First-principles data

The (100) surface of Ga3P2As (space group Imm2) (5.8 Å film) was studied in PBEsol+D3, where its computed energy gap equals 0.29 eV.
As measured, bulk NbS2Cl2 (C2/m) has a band gap of 1.89 eV (single crystal, 298 K, indirect, optical absorption). A two-dimensional (2D) nanosheet of NbS2Cl2 (space group C2/m, monoclinic) (number of layers: 1) was studied in PBE+D3(BJ), where its computed energy gap equals 1.63 eV.
Within EAM (force field), α′-FeCo is found to have a G_Hill of 68.39 GPa, a Hill Young's modulus EH of 183.0 GPa, a C11 of 221.9 GPa, a C12 of 171.0 GPa and a C44 of 129.1 GPa.
Within PET-OMat-S (machine-learned potential), a neutral Zn vacancy (site 1 of 2) in InZn2AgSe4 (space group P1, triclinic) (32-atom supercell, elemental reference states) is found to have a formation energy E_f of 2.19 eV.